We ran r2SCAN+rVV10 on Li₂PdCl₆ in Fddd and found that its volume is 20.9 Å³ per atom.